tetragonal HgZn(SeCN)4 (space group I-4, no. 82) | DFT-r2SCAN | averaged Hg self-IFC: 68 N/m | averaged Zn self-IFC: 178 N/m | averaged C self-IFC: 738 N/m | averaged N self-IFC: 672 N/m | averaged Se self-IFC: 167 N/m
monoclinic SrAgScS3 (space group P21/m, no. 11) | r²SCAN + SOC (remark: The undoped crystal's own electrons and holes change the coefficient by 10 μV/K or more up to 10¹⁸ per cm³ at 900 K, and the second set's often at heavier doping and lower temperature too. Those values hang on the gap, and on giving electrons and holes the same relaxation time. r2SCAN usually makes a gap too narrow. HSE06 gives these bands a gap of 1.61 eV) | largest principal value of the undoped σ/τ tensor at 600 K: 0.00068 ×10¹⁸ per Ω m s | largest principal value of the undoped σ/τ tensor at 900 K: 0.029 ×10¹⁸ per Ω m s | undoped σ/τ along the second-best conducting axis at 600 K: 0.00036 ×10¹⁸ per Ω m s | undoped σ/τ along the second-best conducting axis at 900 K: 0.015 ×10¹⁸ per Ω m s | intrinsic conductivity per relaxation time σ/τ at 600 K along the least conductive axis: 7.6e-05 ×10¹⁸ per Ω m s | intrinsic conductivity per relaxation time σ/τ at 900 K along the least conductive axis: 0.0027 ×10¹⁸ per Ω m s
KInP2S7 (space group C2) | DFT-r2SCAN | minimum P–S interatomic distance: 2.01 Å | minimum In–S interatomic distance: 2.61 Å | minimum K–S interatomic distance: 3.40 Å
monoclinic Rb2WCl6 (space group C2/m, no. 12) | r²SCAN+U+rVV10 | 1D u_rms(Rb) at 0 K: 0.059 Å | 1D u_rms(W) at 0 K: 0.038 Å | 1D u_rms(Cl) at 0 K: 0.065 Å